First-principles data

formula; space group; theory; volume [Å³/atom]
LiPt2Ga; Fm-3m; DFT (PBE); 14